{"formula": "tetragonal V2W2CN", "sg": "I-4m2", "xc": "PBEsol", "lowest zone-centre optic mode frequency (negative when imaginary) [cm⁻¹]": 145.1, "basal-plane resistivity due to electron-phonon scattering at 300 K [μΩ-cm]": 23.32, "ρ_c (phonon-limited, 300 K) [μΩ-cm]": 26.78, "EPC constant λ": 0.442, "mean free path of electrons at 300 K [nm]": 4.731}
{"formula": "monoclinic AlInGa2N2As2", "sg": "Pm", "xc": "r2SCAN", "highest phonon frequency at q = 0 for the cell used in the calculation [cm⁻¹]": 595.7, "ΔH_mix relative to InGaNAs (Pmc21) and AlGaNAs (Pmc21) [meV atom⁻¹]": 28.77}
{"formula": "cubic Sn7C", "sg": "P-43m", "case": "+1.5% shear strain between [001] and [110]", "xc": "HSEsol", "density of states N(E) averaged over approximately E_F ± 0.2 eV [states/eV per atom]": 0.167, "total energy per atom referenced to zero strain [meV atom⁻¹]": 0.647, "shearing stress [GPa]": 0.510}
{"formula": "tetragonal Nb2Co", "sg": "I4/mcm", "xc": "PBEsol", "average volume per atom [Å^3/atom]": 15.1}
{"formula": "CaSiP2", "sg": "I-42d", "xc": "r2SCAN", "static dielectric constant": 20.4}
{"formula": "SrPt3Si2", "sg": "P6/mmm", "case": "on the lattice of SrPt3Ga2", "xc": "optB88-vdW", "density of states N(E) averaged over approximately E_F ± 0.2 eV [states/eV per atom]": 0.636}
{"formula": "beta-silicon nitride", "sg": "P63/m", "case": "-1.5% uniaxial strain along [11-20]", "xc": "LDA", "total energy per atom referenced to zero strain [meV atom⁻¹]": 2.261, "σ_uniaxial (tensile > 0) [GPa]": -4.662}
{"formula": "cubic Mg2Sc6CO", "sg": "Fm-3m", "xc": "SevenNet-0 (machine-learned potential)", "remark": "without LO-TO splitting", "ω_max(Γ) [cm⁻¹]": 531}